Within MACE-MPA-0 (machine-learned potential), cubic ZnBe5 (F-43m) is found to have a heat of formation of 0.1 eV per atom.

ZnZrF6 (R-3) was studied in r²SCAN+D3(BJ), where its heat of formation equals -3.5 eV per atom.

hexagonal Mo2ScB6 (P6/mmm) was studied in DFT-r2SCAN, where its heat of formation equals -0.6 eV per atom.

Within DFT-r2SCAN, rhombohedral ordered Sn0.375Si0.125Ge0.5 (R3m) is found to have a heat of formation of 0.1 eV per atom.

Within AM05, Sn5S3Se2 (R-3m) (remark: doubtful: it includes the strain energy of another functional's geometry) is found to have a heat of formation of -0.4 eV per atom.

CsIn4Br5 (I4/m) was studied in WC (remark: doubtful: it includes the strain energy of another functional's geometry), where its heat of formation equals -0.9 eV per atom.

Within PET-OMat-S+D3(BJ) (machine-learned potential), HgZn5S3Se3 (P3m1) is found to have a heat of formation of -0.6 eV per atom.

tetragonal CuZnHf2 (P4/mmm) was studied in PET-OMAD-S (machine-learned potential), where its heat of formation equals -0.2 eV per atom.